PBEsol on HSE06 geometries run on gallium nitride (GaN), (B_Ga + Be_i) complex, charge +1, spin 1/2, about Cs symmetry, nucleus: Ga with 4 N at 1.93 to 1.95 Å, 4.81 Å from the atom with the most spin, mean of 2 alike (remark: this charge is never the stable one) finished: ⁶⁹Ga quadrupolar coupling constant CQ = 2.49 MHz, site spin magnetisation (Voronoi-cell integration) = 0.006 electrons